- gaseous CHFCl2, name: dichlorofluoromethane: ωB97M-V//ωB97X-D3(BJ) contribution of carbon 2p atomic orbitals to the molecular orbital holding the excess electron in the dissociated anion 65 %, contribution of chlorine 3p atomic orbitals to the molecular orbital holding the excess electron in the dissociated anion 13 %, contribution of fluorine 2p atomic orbitals to the molecular orbital holding the excess electron in the dissociated anion 10 %, contribution of carbon 2s atomic orbitals to the molecular orbital holding the excess electron in the dissociated anion 7 %, fraction of the fragmented anion's excess-electron orbital lying outside the occupied free-atom shells 6 %, ⟨r²⟩^(1/2) of the extra electron's orbital in the dissociated anion 1.3 angstrom
- gaseous Pt(CO)2(OH2), name: aquadicarbonylplatinum: ωB97M-V//ωB97X-D3(BJ) contribution of carbon 2p atomic orbitals to the molecular orbital holding the excess electron in the dissociated anion 61 %, contribution of oxygen 2p atomic orbitals to the molecular orbital holding the excess electron in the dissociated anion 24 %, fraction of the fragmented anion's excess-electron orbital lying outside the occupied free-atom shells 11 %, ⟨r²⟩^(1/2) of the extra electron's orbital in the dissociated anion 2.4 angstrom
- gaseous AcOtBu, name: tert-butyl acetate: ωB97M-V//ωB97X-D3(BJ) (remark: the ion is at best metastable) contribution of carbon 2p atomic orbitals to the molecular orbital holding the excess electron in the dissociated anion 72 %, contribution of hydrogen 1s atomic orbitals to the molecular orbital holding the excess electron in the dissociated anion 22 %, ⟨r²⟩^(1/2) of the extra electron's orbital in the dissociated anion 1.7 angstrom